DFT results

| crystal | system | method | remark | thermodynamic transition level ε(+2/+1) relative to the valence band maximum of amorphous In2O3 [eV] |
|---|---|---|---|---|
| V_O–2F complex near the interface of a-HfO2 on a-In2O3 | 0.6 Å into the amorphous In2O3 from interface 1 | HSE06 | one site in one model; a metastable level; the glass itself may hold the carrier; involves a charge at which the stack's own anions bond to each other; this method missed its lab check | 1.14 |